DFT results

With r²SCAN, we obtain for LiI3 in P42/m, tetragonal a theoretical least direct gap of 1.79 eV.

With HSE, we obtain for CdAl2O4 in I-4 a theoretical least direct gap of 4.77 eV.

Calculations on AgBiS2 (silver bismuth disulfide) in R-3m, rhombohedral with r²SCAN yield a theoretical least direct gap of 1.53 eV.

With HSE, we obtain for Li4SrSb2 in R-3m, rhombohedral a theoretical least direct gap of 2.06 eV.

With HSE, we obtain for BaSr4CaO6 in P3m1, trigonal a theoretical least direct gap of 4.29 eV, a density of 5.03 g/cm³ and an energy above competing phases of 32 meV/atom.

With HSE, we obtain for SrIn2P2 in R-3m a theoretical least direct gap of 0.83 eV.

Calculations on Sb2TeSe2 in R3m with rev-vdW-DF2 yield a theoretical least direct gap of 0.30 eV.

Calculations on InSn2Cl5 in I4/mcm, tetragonal with HSE yield a theoretical least direct gap of 3.51 eV.

With HSE, we obtain for Cs2MoO2S2 in C2/c a theoretical least direct gap of 3.26 eV.

Calculations on ZrPo3Cl6 in P2, monoclinic with HSE06+D3 yield a theoretical least direct gap of 1.87 eV, a density of 5.15 g/cm³ and an energy above competing phases of 54 meV/atom.

Calculations on Pb2CuIn3S7 in P-1 (no spin) with r²SCAN yield a theoretical least direct gap of 0.79 eV.

Calculations on GaNbO4 (gallium orthoniobate) in C2/m, monoclinic with HSE yield a theoretical least direct gap of 5.41 eV.